Calculations on the gas-phase dissociative electron attachment e⁻ + 1,3-C4F6 → CF2CFCFCF⁻ + F (parent molecule: hexafluoro-1,3-butadiene) with CCSD(T)//ωB97X-D3(BJ) (remark: not checked against measurements) yield a thermochemical onset at 0 K of 2.76 eV.
Calculations on the reaction RuF2Cl2(g) + e⁻ → RuF2Cl(g) + Cl⁻(g) with CCSD(T)//ωB97X-D3(BJ) (remark: not checked against measurements; some of this molecule's thresholds have a large triples correction; a ground state's spin is unsure) yield a thermochemical onset at 0 K of -1.42 eV.
Calculations on the dissociative attachment of a free electron to SeHCl (gas phase, products SeH⁻ and Cl) with PBE0-D3(BJ)//ωB97X-D3(BJ) (remark: not checked against measurements) yield a thermochemical onset at 0 K of 0.47 eV.
Calculations on the gas-phase EI fragmentation BHBr2 + e⁻ → [BHBr]⁺ + Br + 2e⁻ with PBE0-D3(BJ)//ωB97X-D3(BJ) (remark: not checked against measurements) yield a thermochemical onset at 0 K of 11.97 eV.
Calculations on formation of the CH2C⁺ fragment ion via e⁻ + CH2=CF → CH2C⁺ + F + 2e⁻ in the gas phase (parent molecule: 1-fluorovinyl radical) with PBE0-D3(BJ)//ωB97X-D3(BJ) (remark: not checked against measurements) yield a thermochemical onset at 0 K of 15.33 eV.
Calculations on the gas-phase EI fragmentation YHCl2 + e⁻ → [YCl2]⁺ + H + 2e⁻ with ωB97M-V//ωB97X-D3(BJ) (remark: not checked against measurements) yield a thermochemical onset at 0 K of 9.64 eV.
With PBE0-D3(BJ)//ωB97X-D3(BJ), we obtain for the gas-phase ion-pair formation e⁻ + Al(OEt)2 → Al(OEt)⁺ + OEt⁻ + e⁻ (remark: not checked against measurements) a thermochemical onset at 0 K of 9.72 eV.
With ωB97M-V//ωB97X-D3(BJ), we obtain for the gas-phase dissociative ionization e⁻ + SiCl2(py) → SiCl2⁺ + pyridine + 2 e⁻ (py: pyridine) (remark: not checked against measurements) a thermochemical onset at 0 K of 10.62 eV.
Calculations on the gas-phase ion-pair formation e⁻ + As(vinyl) → As⁻ + C2H3⁺ + e⁻ with CCSD(T)//ωB97X-D3(BJ) (remark: not checked against measurements) yield a thermochemical onset at 0 K of 10.64 eV.
Calculations on the reaction SnF2Cl2(g) + e⁻ → SnFCl2(g) + F⁻(g) with B2GP-PLYP-D3(BJ)//ωB97X-D3(BJ) (remark: not checked against measurements) yield a thermochemical onset at 0 K of 1.19 eV.
With B2GP-PLYP-D3(BJ)//ωB97X-D3(BJ), we obtain for the gas-phase dissociative ionization e⁻ + CHF2CHF2 → CHF2CF2 + H⁺ + 2 e⁻ (parent molecule: 1,1,2,2-tetrafluoroethane) (remark: this method's mean absolute error is over its lab check's limit) a thermochemical onset at 0 K of 17.88 eV.
With PBE0-D3(BJ)//ωB97X-D3(BJ), we obtain for the gas-phase dissociative ionization e⁻ + W(CO)4(CNMe) → W(CO)4 + CNMe⁺ + 2 e⁻ (CNMe: methyl isocyanide) (remark: not checked against measurements) a thermochemical onset at 0 K of 13.43 eV.
Calculations on the gas-phase dissociative electron attachment e⁻ + GaBr3(PMe3) → GaBr2(PMe3) + Br⁻ with r2SCAN-D4//ωB97X-D3(BJ) (remark: not checked against measurements) yield a thermochemical onset at 0 K of 0.48 eV.
Calculations on the gas-phase dissociative ionization e⁻ + GeMe3(acac) → GeMe2(acac) + CH3⁺ + 2 e⁻ (acac: acetylacetonato) with B2GP-PLYP-D3(BJ)//ωB97X-D3(BJ) (remark: not checked against measurements) yield a thermochemical onset at 0 K of 12.24 eV.
Calculations on the gas-phase electron-impact dissociative ionization e + GaF2(NH2) → GaF2⁺ + NH2 + 2e with B2GP-PLYP-D3(BJ)//ωB97X-D3(BJ) (remark: not checked against measurements) yield a thermochemical onset at 0 K of 12.95 eV.
With ωB97M-V//ωB97X-D3(BJ), we obtain for the gas-phase dissociative ionization e⁻ + CuCl(SMe2) → Cu(SMe2)⁺ + Cl + 2 e⁻ (remark: not checked against measurements) a thermochemical onset at 0 K of 10.53 eV.
With B2GP-PLYP-D3(BJ)//ωB97X-D3(BJ), we obtain for the gas-phase dissociative electron attachment e⁻ + ZrCl(OMe)2 → ZrCl(OMe) + OCH3⁻ (remark: not checked against measurements; a ground state's spin is unsure) a thermochemical onset at 0 K of 3.81 eV.
With B2GP-PLYP-D3(BJ)//ωB97X-D3(BJ), we obtain for dissociative electron ionisation of an isolated GaClBr2 molecule giving neutral GaBr2, Cl⁺ and 2 outgoing electrons (remark: not checked against measurements) a thermochemical onset at 0 K of 16.91 eV.
With CCSD(T)//ωB97X-D3(BJ), we obtain for the dissociative attachment of a free electron to GeHFCl (gas phase, products GeHF⁻ and Cl) (remark: not checked against measurements) a thermochemical onset at 0 K of 1.59 eV.
Calculations on the gas-phase dissociative ionization e⁻ + CCl2Br2 → CCl2Br + Br⁺ + 2 e⁻ with ωB97M-V//ωB97X-D3(BJ) yield a thermochemical onset at 0 K of 13.91 eV.
Calculations on the gas-phase dissociative ionization e⁻ + EtCp → C5H4⁺ (SMILES [C]1C=CC=C1) + C2H5 + 2 e⁻ (parent molecule: ethylcyclopentadienyl radical) with ωB97M-V//ωB97X-D3(BJ) (remark: not checked against measurements) yield a thermochemical onset at 0 K of 13.01 eV.
Calculations on the gas-phase dissociative electron attachment e⁻ + Hf(OMe)4(AsH3) → Hf(OMe)3(AsH3) + OCH3⁻ with r2SCAN-D4//ωB97X-D3(BJ) (remark: not checked against measurements) yield a thermochemical onset at 0 K of 3.39 eV.
Calculations on the gas-phase dissociative ionization e⁻ + AlMe(NH3) → AlMe + NH3⁺ + 2 e⁻ with r2SCAN-D4//ωB97X-D3(BJ) (remark: not checked against measurements) yield a thermochemical onset at 0 K of 10.42 eV.
With PBE0-D3(BJ)//ωB97X-D3(BJ), we obtain for the gas-phase electron-impact dissociative ionization e + SiH(OSiH3) → SiH⁺ + SiH3O + 2e (remark: not checked against measurements) a thermochemical onset at 0 K of 13.15 eV.